DFT results

With PBEsol, we obtain for Cs5AuI4 (I4/mmm) a min. optical phonon freq. at Γ (imag. as negative) of 10.93 cm⁻¹, a ⟨ε∞⟩ of 3.026, a long-wavelength refractive index n∞ averaged over polarisation directions of 1.739 and a signed birefringence (nε − nω) of -0.001.